Calculated properties

α-cristobalite SiO2(101) at a hydroxyl coverage of 4.9 nm⁻² (one OH per silanol Si), reaction O-H* + SiI4 → O-SiI3* + HI (first ligand exchange), simulation box cross-sectional area: 1.63 nm2 / transition-state theory on r2SCAN+rVV10 (remark: this method missed its lab check on barriers) / log10 of the first-order rate constant in s⁻¹ for barrier crossing from the adsorbed state at 300 °C: 2.4 / log10 of the first-order rate constant in s⁻¹ for barrier crossing from the adsorbed state at 400 °C: 3.8